Formula  Symmetry  System  Theory  Remark  Result
hexagonal AgAsSr  P63/mmc  neutral interstitial H atom, vs. pure elements, 24 atoms/cell  r2SCAN  doubtful  formation enthalpy 0.8 eV
orthorhombic HfO4V  Pmn21  neutral Hf antisite on the vanadium site, 24-site supercell  r2SCAN  -  calculated width of the largest electronic gap close to E_F 0.723 eV; calculated highest occupied to lowest unoccupied eigenvalue gap 0.662 eV